First-principles data

amorphous InGaZnO4, Ga atom (bonded to 4 O; 3.30 Å from the defect) at an O vacancy (charge +2; the missing O was bonded to 2 In and 1 Ga; nearest metals Ga at 2.1 Å, In at 2.5 Å, In at 2.5 Å, Ga at 2.6 Å and Ga at 3.3 Å) by r2SCAN (remark: such values missed their lab check; a learned potential made the glass) => ⁷¹Ga quadrupole coupling constant (C_Q) -20.5 MHz, asymmetry ηQ of the quadrupole coupling tensor 0.35